{"compound": "ordered HfTe0.5Se2.5", "space_group": "Pm, #6", "method": "optB86b-vdW", "remark": "doubtful: it includes the strain energy of another functional's geometry", "ΔE_mix vs. P-1 HfTe3 and P-1 HfSe3 [meV/atom]": -9.891}